At the HSE06 on r2SCAN geometries level, an O atom (bonded to 2 In, 1 Ga and 1 Zn; 3.72 Å from the defect) at interstitial H (charge +1; as a hydroxyl; nearest metals Zn at 2.4 Å, Zn at 2.6 Å, In at 2.7 Å, Ga at 3.0 Å and In at 3.0 Å) in amorphous InGaZnO4 (cooled at 270 K/ps) (remark: such values missed their lab check; a learned potential made the glass; includes a lasting rearrangement of the glass) shows a ¹⁷O quadrupolar coupling constant C_Q of 1.92 MHz.